Crystal; System; Functional; Remark; Bader atomic charge q(Ni) in the electronic ground state [e]; Q_Bader of Ni (final state, incl. core-hole charge) [e]
NiSi(010) (clean surface, Pnma indexing, b = shortest axis); "surface Ni atom (bonded to H and 4 Si; 0.2 Å above the adsorbate-free surface's top heavy atom) beside intact adsorbed SiHMe3, θ = 0.89 nm⁻²"; r²SCAN on r²SCAN+rVV10 geometries; "the thin slab distorts; the surface is metastable, as it has a lower form"; -0.40; -0.02